Calculated properties

| compound | space group | method | mean density of states in a window of roughly ±0.4 eV centred on E_F [states/eV per atom] |
|---|---|---|---|
| cubic ordered Hf0.75Zr0.25N | Pm-3m, #221 | optB88-vdW | 0.309 |